{"formula": "zinc-blende GaSb", "sg": "No. 216", "case": "beryllium at the gallium position paired with an antimony vacancy, charge 0, Cs symmetry, local vibrational mode: the 3rd highest of 3", "xc": "r2SCAN", "proportion of the vibrational mode's kinetic energy localised on the beryllium of the defect": 0.89, "higher of the kinetic energy distribution (KED) fractions for the 2 antimony atoms 2.42 Å from the defect's beryllium": 0.02, "mode KE fraction on one Sb at 2.42 Å from defect Be (lower of 2 values)": 0.02, "angle between ⟨111⟩ and the displacement of the defect Be atom [deg]": 0}
{"formula": "clean Ge(100)-p(2×2) surface with asymmetric dimers", "case": "C atom (in C6H18N3Sn; bonded to 3 H and N; one of 6 alike) of reacted Sn(NMe2)4 (split into C6H18N3Sn (on Ge) and C2H6N (on Ge)), coverage 0.78 per nm²", "xc": "PBEsol ΔSCF on r2SCAN+rVV10 geometries", "remark": "not checked against measurements; other products may be lower", "XPS chemical shift of C 1s relative to carbon bonded to 3 H and N in gaseous tetrakis(dimethylamino)tin [eV]": -0.64}
{"formula": "reaction Ti(N(CH3)2)2Cl2* → Ti(N(CH3)2)2Cl* + Cl* on Si-terminated C54-TiSi2(111) precovered with 13.9 H per nm²", "case": "1.36 nm² cell", "xc": "rev-vdW-DF2", "remark": "this method missed its lab check on clean surfaces' barriers; the surface itself rearranges; may include a further rebuilding of the surface; any barrier to entering the layer is left out", "transition-state energy relative to the gas-phase reactant [eV]": 0.30}
{"formula": "bixbyite In₂O₃", "sg": "No. 206", "case": "cobalt at the indium position, on the In site with 6 O neighbours at a mean 2.18 Å, net spin 1 μB at charge +1 and 2 μB at charge 0, in a metastable form at charge 0", "xc": "DD-r2SCAN", "remark": "a lower electronic state was found; such barriers missed their lab check, and real ones can be far lower", "Marcus barrier height for electron trapping at the defect with charge +1 [eV]": 0.31}
{"formula": "cyclo[CH₂CH₂CH₂CHCH₂CH₂CHCH]* on Al/Cu-terminated η2 CuAl (001) (cell axes b < c < a)", "xc": "rev-vdW-DF2", "remark": "this method missed its lab check", "formation energy ΔEf with respect to gaseous CH₄ and H₂ [eV]": 6.14}
{"formula": "monoclinic ZrO2", "sg": "P21/c", "case": "Al on Zr's site next to Cl on O's site, charge -1, spin 1/2, on the O site with 3 Zr at a mean 2.09 Å, about C1 symmetry, nucleus: Zr with 7 O at 2.03 to 2.33 Å, 3.96 Å from the atom with the most spin", "xc": "PBEsol on HSE06 geometries", "remark": "hardly checked against measurements for such a metal; much of the isotropic part may be the PAW potential's error; the isotropic part is numerically unsure by about 3 MHz; the orbital term is left out, and may be large; the isotropic part lacks core polarization", "isotropic component of the ⁹¹Zr hyperfine tensor [MHz]": 5.83}
{"formula": "free-standing (100) slab of polar orthorhombic (Pca21) HfO₂ with 6 cation layers", "case": "polar axis c, with 1 × (O replaced by 2 F) on each face per 25 Å² cell", "xc": "r2SCAN on r2SCAN+rVV10 geometries", "remark": "not checked against measurements; the bare film is only metastable", "total-energy change per oxygen atom of the bare film replaced by 2 F, with uptake of HF and release of H₂O (exothermic if negative) [eV]": -2.695}
{"formula": "oxidative attack of Br₂ on the Ga–Sb bond of the Ga(OH)₂(H₂O)–SbH₂ cluster model of GaSb in water", "case": "3 further explicit waters, etchant at 1 mol/L, multistep oxidation", "xc": "LC-ωPBE-D3(BJ)/SMD//B3LYP-D4", "remark": "this method missed its lab check; no saddle was found, so a constrained structure stands in for it; includes the metal's uptake of water; the metal may hold too few waters", "relative free energy of TS2 at 25 °C (Sb-Br bond formation, separated reactants taken as zero) [kJ/mol]": -186.0}
{"formula": "InAlP₂ (P-4m2) with 1.56% of the P sites occupied by Te (3.4×10²⁰ cm⁻³)", "case": "ordered alloy, periodic array of neutral dopants, at the undoped r2SCAN lattice, no spin-orbit coupling", "xc": "TASK on r2SCAN geometries", "remark": "the same calculation in HSE06 missed its lab check", "optical effective mass along the c axis (undoped host, rigid bands, same electron concentration) [m0]": 0.390, "basal-plane (⊥ c) electron conductivity mass of the pristine host under equivalent rigid-band n-type doping [m0]": 0.590}
{"formula": "dissociation of adsorbed H₂O₂ into adsorbed OOH and H on Mo(110) with 1.7 preadsorbed ethylbenzene molecules per nm²", "case": "1.75 nm² cell, PhEt: ethylbenzene", "xc": "optB88-vdW//rev-vdW-DF2", "remark": "the same calculation in rev-vdW-DF2 missed its lab check on clean surfaces' barriers; the search may have missed a lower arrangement of the layer; only an estimate, as no saddle converged; a reactant or product has no intact minimum; the clean surface's cell may differ in width; the clean surface's value is doubtful", "coverage-induced shift of the transition-state energy from its clean-surface value, both relative to the gas phase [eV]": 0.14}
{"formula": "6-atom tin nucleus on the surface of monolayer MoSe₂", "case": "unreacted with the surface", "xc": "HSE06+D3(BJ)//r2SCAN+rVV10", "remark": "the same calculation in r2SCAN+rVV10 missed its lab check", "heaped or upright minus flat-lying energy difference [eV]": -0.85}
{"formula": "oxidative addition RhCl(PF₃)(g) + HBr(g) → RhHBrCl(PF₃)(g)", "xc": "ωB97M-V//ωB97X-D3(BJ)", "remark": "this method missed its lab check on transition metals' reaction enthalpies", "ΔH of reaction at 298 K [kJ/mol]": -128.5, "ΔG_rxn (100 °C, 1 bar) [kJ/mol]": -72.6, "ΔG_rxn (200 °C, 1 bar) [kJ/mol]": -57.3, "ΔG_rxn (300 °C, 1 bar) [kJ/mol]": -42.1, "ΔG_rxn (400 °C, 1 bar) [kJ/mol]": -26.9}
{"formula": "Fe-substituted GaN in the zinc blende structure, with a Fe cation site fraction of 8.33%", "case": "stress-free, one quasi-random Ga44Fe4N48 cell", "xc": "LDA", "remark": "the same calculation in HSE06 missed its lab check; an electronic state is unsure", "calculated bandgap energy (counting any defect levels) [eV]": 0.20}
{"formula": "CH4 adsorbed on Ir(211) precovered with 8.2 CH3 per nm²", "case": "1.09 nm² cell", "xc": "optB88-vdW//rev-vdW-DF2", "remark": "the same calculation in rev-vdW-DF2 missed its lab check on clean surfaces", "adsorption energy, with more negative values meaning stronger binding [eV]": -0.19, "shift in adsorption energy vs. the clean surface (positive if weaker) [eV]": 0.03}
{"formula": "CuCl surface with (110) orientation", "case": "reaction Cu* + DME(g) → Cu(DME)* (DME = 1,2-dimethoxyethane) at a top Cu atom (originally bonded to 3 Cl), 1.60 nm² cell", "xc": "rev-vdW-DF2//r2SCAN+rVV10", "remark": "not checked against measurements; the whole slab distorted, so it may not be the real surface", "reaction energy of the ligand's uptake [eV]": -0.68}
{"formula": "Ni₂Al₃", "sg": "No. 164", "case": "helium interstitial migration", "xc": "r2SCAN+rVV10 on rescaled r2SCAN geometries", "remark": "not checked against measurements", "Em in the (001) plane (w/o ZPE) [eV]": 2.45, "migration energy Em within the (001) plane including r2SCAN ZPE [eV]": 2.40}
{"formula": "wurtzite AlN", "case": "titanium at the aluminum position paired with hydrogen at an interstitial site, charge -2, spin 1, about Cs symmetry, nucleus: Ti with 1 H at 1.76 Å and 4 N at 2.11 to 2.19 Å, part of the defect and with the most spin", "xc": "r2SCAN on HSE06 geometries", "Voronoi spin population of the atom [electrons]": 1.460}
{"formula": "an O vacancy in amorphous In-Zn oxide (In:Zn = 1:2)", "case": "mean over sites", "xc": "HISS", "remark": "a learned potential made the glass; not checked against measurements; leaves out sites that trap nothing, so probably too deep for the whole film; some of its traps are shallow in r2SCAN, and may ionise in a larger cell", "(0/2+) transition level below the conduction band [eV]": 0.01}
{"formula": "OH-terminated amorphous InGaZnO₄ (6.9 OH nm⁻²)", "case": "band of the O-H stretch of hydrogen-bonded OH bonded to Ga and In (one mode per cell) at the reacting site before the step O-H* + HfCl4 → O-HfCl3* + HCl, 1.2 nm² cell", "xc": "r2SCAN+rVV10", "remark": "such values missed their lab check in r2SCAN+rVV10; one small patch, and a learned potential made the glass", "harmonic frequency [cm⁻¹]": 3369, "harmonic wavenumber after deuteration (H → D) [cm⁻¹]": 2458}
{"formula": "an Al vacancy near the interface of Si3N4 on the polar faces of Al0.25Ga0.75N", "case": "3.2 Å into the Al0.25Ga0.75N from interface 1, the metal face, (0001), of Al0.25Ga0.75N against Si3N4, at a site bonded to 4 N, Fermi level at the VBM of Al0.25Ga0.75N, against fcc Al", "xc": "HISS", "remark": "one site in one model; the defect moves or rebonds away from this site; a hybrid's energy for a metal is a doubtful reference; not checked against measurements", "E_f (q = -1) [eV]": 11.43, "E_f (q = -2) [eV]": 13.74}
{"formula": "hydroxylated MgO(111), with 13.1 bridging OH per nm²", "case": "gain peak (mostly the O-H stretch of weakly hydrogen-bonded OH bonded to three Mg) in the infrared difference spectrum (after less before, reacting groups only, field normal to the surface, 20 cm-1 line width) of the step O-H* + Hf(NMe2)4 → O-Hf(NMe2)3* + HNMe2, 0.9 nm² cell", "xc": "r2SCAN+rVV10", "remark": "not checked against measurements; the product may have lower forms", "IR intensity gain per cell, expressed as a single line of equal peak height [km/mol]": 36}
{"formula": "CoSi₂", "sg": "No. 225", "case": "(111) cleavage through a layer of substitutional C on Si sites, fluorite-type structure, 2.05 C per nm² or 1 per 4 primitive cells of the plane, neutral cell, cut between atomic planes 1.53 Å apart, with Si outermost on both sides", "xc": "RPBE on rescaled r2SCAN geometries", "remark": "not checked against measurements; may be of another magnetic state", "change in unrelaxed cleavage energy per C atom with respect to the pristine crystal [eV]": 0.35, "σ_max of the rigid traction–separation curve (estimated at the r²SCAN peak position) [GPa]": 26.4, "relative shift of the maximum traction from the pure-crystal value, estimated at the opening of maximum traction in r2SCAN [%]": 5.1}
{"formula": "β-Ga₂O₃(010) slab with a fluorinated surface holding 11.6 F per nm²", "case": "ligand transfer F* + AlCl(CH3)2 → Cl* + AlF(CH3)2, which hands Cl to a top Ga atom (originally bonded to 3 F and 2 O), 1.37 nm² cell", "xc": "HSE06-D3(BJ)//r2SCAN+rVV10", "remark": "not checked against measurements; the ligand ends on another atom; the surface is metastable, as it has a lower form", "ΔE_reaction, most strongly bound state found to noninteracting products [eV]": 2.48}
{"formula": "clean Cu(111)", "case": "C atom (in C2H5N; bonded to 3 H and N) of the adsorbed product of the step NMe2* → MeN=CH2* + H* (earlier: NMe2 is adsorbed alone), coverage 1.14 per nm²", "xc": "RPBE ΔSCF on r2SCAN+rVV10 geometries", "remark": "not checked against measurements; the product may have lower forms", "core-level C 1s binding-energy shift (relative to C bonded to 3 H and N in gaseous HNMe2, after adding the adsorbate-free surface's work function) [eV]": -0.79}
{"formula": "polar orthorhombic (Pca21) ZrO2 with La on 6.25% of the cation sites and Ta on 6.25% of the cation sites", "case": "(001) film at +2% biaxial strain, one quasi-random Zr28La2Ta2O64 cell, uniform polarization reversal with oxygen crossing the cation planes, through Pbcm", "xc": "LDA", "remark": "the same calculation in r2SCAN+rVV10 missed its lab check; real films switch at far lower fields", "intrinsic Ec from the steepest slope of the path (forward) [MV/cm]": 13.4, "intrinsic switching field from the maximum slope of the energy path, backward [MV/cm]": 13.7}
{"formula": "tetragonal (P42/nmc) ZrO2 with Al on 3.12% of the cation sites and H on 1.56% of the anion sites", "case": "stress-free, one quasi-random Zr31AlO63H cell", "xc": "r2SCAN", "remark": "not checked against measurements", "smallest pseudocubic lattice constant [angstrom]": 5.081, "second-longest pseudocubic lattice parameter [angstrom]": 5.081, "longest pseudocubic lattice parameter [angstrom]": 5.220}
{"formula": "Ag substituting for W in amorphous Ru₄₆W₂₈N₂₆", "case": "mean over sites", "xc": "r2SCAN", "remark": "not checked against measurements; a learned potential made the glass; only 2 sites gave a value; sites were chosen for an easy hop of the host's atom", "E_bind to an adjacent W vacancy (> 0 for attraction) [eV]": -0.26}
{"formula": "short-circuited Cr(110)/HfO₂(001)/Cr(110) capacitor with a polar Pca2_1 film", "case": "8 cation planes thick, bcc Cr strained to fit the film, abrupt single-domain model, polarization counted from cubic fluorite", "xc": "LDA on r2SCAN+rVV10 geometries", "remark": "the same calculation in HSE06 missed its lab check; the electrode is strained by up to 5.4%; sensitive to spin", "electron barrier Φe at the interface with negative bound polarization charge [eV]": 1.33, "conduction-band offset from the electrode Fermi level (P toward the interface) [eV]": 1.49, "Schottky barrier for holes ΦBp (P away from the contact) [eV]": 2.97, "hole barrier Φh at the interface with positive bound polarization charge [eV]": 2.81}
{"formula": "h-BN", "sg": "P63/mmc", "case": "B on N's site next to B on N's site, at the measured lattice, charge 0", "xc": "r2SCAN", "avg. Bader charge (2 B sites, 2.5 Å from defect center) [e]": 1.61, "N Bader charge (one atom, 2.6 Å from the defect center) [e]": -2.27, "avg. Bader charge (2 N sites, 3.3 Å from defect center) [e]": -2.22, "avg. Bader charge (2 N sites, 3.4 Å from defect center) [e]": -2.22, "avg. Bader charge (2 N sites, 3.6 Å from defect center) [e]": -2.19, "B Bader charge (one atom, 3.7 Å from the defect center) [e]": 2.23}
{"formula": "amorphous Ga-Zn mixed oxide with a molar Ga-to-Zn ratio of 1:2", "case": "Zn atom (neighbours O at 1.88, 1.90 and 1.92 Å; nearest metal Ga at 3.08 Å; 2.07 Å from the defect) at an O vacancy with one H 2.1 Å away (charge 0; as H on metal; the missing O was bonded to 1 Ga and 3 Zn; the metals nearest to the vacant site are Ga at 1.7 Å, Zn at 2.1 Å, Zn at 2.4 Å, Zn at 2.4 Å and Zn at 3.3 Å)", "xc": "HSE06 on r2SCAN geometries", "remark": "a learned potential made the glass; it may ionize in a larger cell; this form is never the stable one in HSE06", "integrated s spin density within the atom's PAW sphere [electrons]": 0.003, "p-projected spin density integrated over the atomic PAW sphere [electrons]": 0.006, "l = 2 spin population in the atom's PAW augmentation sphere [electrons]": 0.010}
{"formula": "interstitially incorporated Sn in amorphous Ta₃N₅", "case": "charge +4, Fermi level at mid-gap, mean over cells' lowest sites", "xc": "r2SCAN", "remark": "not checked against measurements; a learned potential made the glass", "dissolution energy relative to bulk Sn [eV]": -1.25, "formation energy with μ_Sn set to the energy of an isolated Sn atom [eV]": -4.38}
{"formula": "F⁻-induced Si-O bond rupture with NH₄⁺ present in the Si(OSiH₃)₂(OH)-OH cluster model of SiO₂ in aqueous media", "case": "3 further explicit waters, etchant at 1 mol/L, its parts already together, associative path", "xc": "LC-ωPBE-D3(BJ)/SMD//B3LYP-D4", "remark": "this method missed its lab check; the change with temperature is unreliable", "decadic logarithm of the Eyring–Polanyi rate per bond in s⁻¹ at 80 °C with the pre-formed etchant complex at 1 mol dm⁻³": 1.2}